## gas-phase reaction Ge(NMe2)2(OiPr)2 → Ge(NMe2)2(OiPr) + OiPr
ωB97M-V//PBE0-D3(BJ) results
remark: not checked against measurements
enthalpy of bond dissociation at 298 K: 389.5 kJ mol⁻¹
ΔG (298 K, 1 bar): 326 kJ mol⁻¹
ΔG (500 K, 1 bar): 280 kJ mol⁻¹
ΔG (700 K, 1 bar): 235 kJ mol⁻¹